crystal & symmetry & case & theory & remark & result \\
\hline
silylation channel of the gas-phase TaI$_{5}$ + SiH$_{4}$ reaction leading to Ta(SiH$_{3}$)I$_{4}$ + HI & - & - & ωB97X-D3(BJ) & - & reaction entropy at 298 K and 1 bar 20.7 J/(mol K); zero-point contribution to the reaction enthalpy -3.1 kJ/mol \\
polar orthorhombic (Pca21) HfO2 & - & stress-free, lowest unconstrained path found for polarization reversal in 32 formula units & r2SCAN+rVV10 & - & volume per cation site (at the transition state) 32.84 Å³; calculated band gap (at the transition state) 5.01 eV \\
Os lattice-matched in-plane to an Fe(110) substrate & - & film thickness of 2 monolayers & r2SCAN+rVV10 & - & work function 5.46 eV; shortest distance from the first layer to substrate Fe 2.58 Å; Bader charge per atom of the first layer -0.13 e; magnitude of the top layer's Hirshfeld spin moment per atom 0.15 μB; top layer's d-band centre relative to the Fermi level -2.17 eV \\
C40 VSi$_{2}$ & P6$_{2}$22, hexagonal & - & RPBE + Boltzmann transport & the same calculation in r2SCAN missed its lab check & electron mean free path at 295 K, as ρλ over the phonon-limited resistivity (along a) 2.62 nm; electron mean free path at 295 K, as ρλ over the phonon-limited resistivity (along c) 4.55 nm; current-weighted electron mean free path at 295 K (along a) 3.12 nm; current-weighted electron mean free path at 295 K (along c) 6.13 nm \\